Simulation summary

crystal & symmetry & method & theoretical band gap [eV] \\
\hline
PtNi$_{3}$ & #12 & LDA & 0.00 \\